DFT results

CH3CHCH* dissociation to CH3CCH* + H* at the (110) surface of molybdenum by harmonic transition-state theory on optB88-vdW//rev-vdW-DF2 (remark: the same calculation in rev-vdW-DF2 missed its lab check on barriers; no saddle, as the path falls straight to the products) -> common logarithm of the rate constant of the back reaction in s⁻¹ per site, at 300 °C and unit coverages 2.5
surface reaction Al(CH3)3(ads) + RhCl(CO)2(ads) → Al(CH3)3Cl(ads) + Rh(CO)2(ads) on Rh(111) by harmonic transition-state theory on r2SCAN+rVV10//rev-vdW-DF2 (remark: the same calculation in rev-vdW-DF2 missed its lab check on barriers; a pose with a barely broken bond is lower; only an estimate, as no saddle converged; the slab's lower magnetic state isn't used) -> common logarithm of the rate constant of the back reaction in s⁻¹ per site, at 300 °C and unit coverages 13.1
elementary step H2O* + I* → HI* + OH* on hexagonal MoSi2(10-11) with Si termination by harmonic transition-state theory on optB88-vdW//rev-vdW-DF2 (remark: the same calculation in rev-vdW-DF2 missed its lab check on barriers) -> common logarithm of the rate constant of the back reaction in s⁻¹ per site, at 300 °C and unit coverages 9.7
the reaction CH2CH2I* → C2H4* + I* on Co(0001) by harmonic transition-state theory on r2SCAN+rVV10//rev-vdW-DF2 (remark: the same calculation in rev-vdW-DF2 missed its lab check on barriers; no saddle, as the path falls straight to the products; a reactant or product has no intact minimum) -> common logarithm of the rate constant of the back reaction in s⁻¹ per site, at 300 °C and unit coverages -4.8
reaction Al(CH3CH(CH2)CH3)(Cp)* → Al(Cp)* + CH3CH(CH2)CH3* on Al-terminated θ-CuAl2(001) by harmonic transition-state theory on r2SCAN+rVV10//rev-vdW-DF2 (remark: the same calculation in rev-vdW-DF2 missed its lab check on barriers; the path may not begin at the reactant's pose) -> common logarithm of the rate constant of the back reaction in s⁻¹ per site, at 300 °C and unit coverages 8.3
SiHF* → SiF* + H* on the Si-terminated NbSi2(10-12) surface by harmonic transition-state theory on r2SCAN+rVV10//rev-vdW-DF2 (remark: the same calculation in rev-vdW-DF2 missed its lab check on barriers) -> common logarithm of the rate constant of the back reaction in s⁻¹ per site, at 300 °C and unit coverages 8.7
the reaction AlI3* → AlI2* + I* on Al/Co-terminated CoAl(110) by harmonic transition-state theory on r2SCAN+rVV10//rev-vdW-DF2 (remark: the same calculation in rev-vdW-DF2 missed its lab check on barriers; a bond is so stretched that an adsorbate may be little more than its pieces; it probably has a faster way to split; the slab's lower magnetic state isn't used) -> common logarithm of the rate constant of the back reaction in s⁻¹ per site, at 300 °C and unit coverages 5.3
reaction AlH(CH3)2Cl* + Rh(PF3)2* → Al(CH3)2Cl* + RhH(PF3)2* on the Al/Rh-terminated RhAl(110) surface by harmonic transition-state theory on rev-vdW-DF2 (remark: this method missed its lab check on barriers; the barrier may be far too high, as the path may not begin at the reactant's lowest pose; only an estimate, as no saddle converged) -> common logarithm of the rate constant of the back reaction in s⁻¹ per site, at 300 °C and unit coverages 1.7
hydrogen transfer from adsorbed SiH2N(C(CH3)(NCH3))(CH3) to the Ni/Si-terminated NiSi(111) surface leaving adsorbed SiHN(C(CH3)(NCH3))(CH3) by harmonic transition-state theory on r2SCAN+rVV10//rev-vdW-DF2 (remark: the same calculation in rev-vdW-DF2 missed its lab check on barriers; the surface itself rearranges; the barrier may be too low, as DFT didn't follow the whole path) -> common logarithm of the rate constant of the back reaction in s⁻¹ per site, at 300 °C and unit coverages 4.3
surface step W(CH3NCH2)(ads) → W(ads) + CH3NCH2(ads) on tetragonal-phase WSi2(112) with Si termination by harmonic transition-state theory on rev-vdW-DF2 (remark: this method missed its lab check on barriers; the surface itself rearranges; an earlier saddle may be higher) -> common logarithm of the rate constant of the back reaction in s⁻¹ per site, at 300 °C and unit coverages 9.4
the reaction SiHOH* → SiOH* + H* on Ru(0001) by harmonic transition-state theory on RPBE//rev-vdW-DF2 (remark: no saddle was found on the path) -> common logarithm of the rate constant of the back reaction in s⁻¹ per site, at 300 °C and unit coverages 11.4
the reaction CHOH* → HCO* + H* on Al-terminated Al3Ta(110) by harmonic transition-state theory on RPBE//rev-vdW-DF2 (remark: a lower minimum than the products' lies just after the saddle) -> common logarithm of the rate constant of the back reaction in s⁻¹ per site, at 300 °C and unit coverages 5.2
breakdown of CCCCC already adsorbed on Co/Si-terminated CoSi(100) into CCCC* and adsorbed C by harmonic transition-state theory on RPBE//rev-vdW-DF2 (remark: the surface itself rearranges; the saddle has no imaginary mode on a rigid slab; the barrier may be too low, as DFT didn't follow the whole path) -> common logarithm of the rate constant of the back reaction in s⁻¹ per site, at 300 °C and unit coverages 5.6
fragmentation of surface-bound Mo(NH2)(CO)2 into surface-bound Mo(NH2)(CO) and CO on the (001) face of beta-Mo2N terminated by molybdenum and nitrogen by harmonic transition-state theory on r2SCAN+rVV10//rev-vdW-DF2 (remark: the same calculation in rev-vdW-DF2 missed its lab check on barriers) -> common logarithm of the rate constant of the back reaction in s⁻¹ per site, at 300 °C and unit coverages 8.1
the reaction SiH2I2* → SiHI2* + H* on Si-terminated PtSi(011) (axes b < a < c) by harmonic transition-state theory on RPBE//rev-vdW-DF2 (remark: the barrier may be too low, as DFT didn't follow the whole path) -> common logarithm of the rate constant of the back reaction in s⁻¹ per site, at 300 °C and unit coverages -3.7, log10 of the reactive sticking coefficient at 300 °C -10.6
the reaction SiH2F2* → SiHF2* + H* on Ir(111) by harmonic transition-state theory on RPBE//rev-vdW-DF2 (remark: it probably has a faster way to split; no saddle, as the path falls straight to the products; a reactant or product has no intact minimum) -> common logarithm of the rate constant of the back reaction in s⁻¹ per site, at 300 °C and unit coverages 7.6